{"formula": "Ce₂SeF₄", "sg": "R3̄m, rhombohedral", "xc": "HSE03", "net magnetic moment [μB/atom]": 0.29}
{"formula": "NiGeO₃", "sg": "R3̄, rhombohedral", "xc": "HISS", "net magnetic moment [μB/atom]": 0.40}
{"formula": "WRhPt3Ni", "sg": "Cmcm", "case": "(110) surface, 8.1 Å film", "xc": "AM05", "net magnetic moment [μB/atom]": 0.10}
{"formula": "A-type Sm₂O₃", "case": "(0001) facet, t_film = 5.8 Å", "xc": "PBEsol+SOC", "net magnetic moment [μB/atom]": 1.98}
{"formula": "CrRu₅Al₄", "sg": "P4/mmm, tetragonal", "xc": "r2SCAN+rVV10", "net magnetic moment [μB/atom]": 0.11}
{"formula": "Ti₃Cr₅", "sg": "Im3̄m, cubic", "xc": "mTASK", "remark": "doubtful", "net magnetic moment [μB/atom]": 1.46}
{"formula": "Mn₂Ga₂AlIn", "sg": "Amm2, orthorhombic", "xc": "r²SCAN", "net magnetic moment [μB/atom]": 0.78}
{"formula": "Cr2FeAl", "sg": "F-43m", "xc": "PBEsol", "remark": "doubtful", "net magnetic moment [μB/atom]": 0.26}
{"formula": "Cs₂LiFeCl₆", "sg": "Fm3̄m, cubic", "case": "(110) facet, t_film = 14.1 Å", "xc": "r²SCAN", "remark": "not the ground state", "net magnetic moment [μB/atom]": 0.50}
{"formula": "KLiMnCl₆", "sg": "P312, trigonal", "case": "(112̄0) facet, t_film = 12.5 Å", "xc": "PBEsol", "net magnetic moment [μB/atom]": 0.33}
{"formula": "VRuIrGa", "sg": "F4̄3m, cubic", "xc": "PBEsol", "net magnetic moment [μB/atom]": 0.24}
{"formula": "Co4Pt3", "sg": "I4/mmm", "case": "(001) surface, 12.5 Å film", "xc": "r2SCAN+rVV10", "net magnetic moment [μB/atom]": 1.27}
{"formula": "CrIrGa₂", "sg": "Fm3̄m, cubic", "xc": "MS-B86bl", "net magnetic moment [μB/atom]": 0.79}
{"formula": "K₂IrO₄", "sg": "C2/m, monoclinic", "case": "(001) facet, t_film = 17.4 Å", "xc": "r2SCAN+D3(BJ)", "net magnetic moment [μB/atom]": 0.14}
{"formula": "SrRhCoAs₂", "sg": "I4̄m2, tetragonal", "case": "(100) facet, t_film = 3.9 Å", "xc": "HSE06", "net magnetic moment [μB/atom]": 0.40}
{"formula": "MnPd10", "sg": "C2/m", "case": "(100) surface, 13.4 Å film", "xc": "AM05", "net magnetic moment [μB/atom]": 0.50}